First-principles data

1. Ca7TaSi2N9 (P21/m, No. 11): DFT-r2SCAN Pugh's ratio B/G 1.62, v_l 7.04 km s⁻¹, shear sound velocity 4.10 km s⁻¹, average sound speed v_avg 4.54 km s⁻¹, Debye temperature θ_D 561 K, glass limit of κ_lat 1.5 W/mK
2. SrPd2Bi2 (P21/m, No. 11): r²SCAN+rVV10 optical absorption per unit volume of a small spherical particle in water between 400 and 700 nm 26 μm²/μm³, optical absorption per unit volume of a small spherical particle in water between 700 and 1350 nm 6.4 μm²/μm³
3. Sr3Ir2Ga3 (Cmcm, No. 63): DFT-r2SCAN N(E_F) including spin-orbit coupling 0.63 per eV per atom
4. PbHgF6 (R-3): DFT-r2SCAN ab-plane hole mass 2.9 m_e, m*_h,∥c 1.6 m_e
5. PtSbAs (P213, No. 198): DFT-r2SCAN m_e* (DOS) 0.41 m_e, N_c at 300 K 6.6e+18 cm^-3, energy of the next conduction band above the lowest one 0.00 eV, hole eff. mass 0.20 m_e, m_h* (DOS) 1.2 m_e, hole effective density of states (Nv) at 300 K 3.1e+19 cm^-3
6. K2SnTeSe2 (P-1, No. 2): r²SCAN+rVV10 K 3p electron count per atom (filled states) 6.0, normalized first moment of the occupied K 3p projected density of states about the VBM -13.32 eV, Sn 5s electron count per atom (filled states) 1.3, normalized first moment of the occupied Sn 5s projected density of states about the VBM -7.58 eV, Sn 5p electron count per atom (filled states) 2.2, Te 5s electron count per atom (filled states) 1.8
7. Cr2TiTe4 (C2/m, No. 12): r²SCAN + SOC magnetocrystalline anisotropy K 0.71 MJ/m³, MAE 0.26 meV per magnetic atom, magnetocrystalline anisotropy field μ₀H_A 3.4 T, κ (magnetic hardness) 1.77, theoretical limit of the magnetic energy product (BH)_max 57 kJ/m³, spin magnetization μ₀M 0.53 T
8. NbFeIrGa (F-43m, No. 216): DFT-r2SCAN Ga 4s electron count per atom (filled states) 1.1, DOS-weighted average of E − E_F over occupied Ga 4s states -7.95 eV, Ga 4p electron count per atom (filled states) 2.5, DOS-weighted average of E − E_F over occupied Ga 4p states -4.04 eV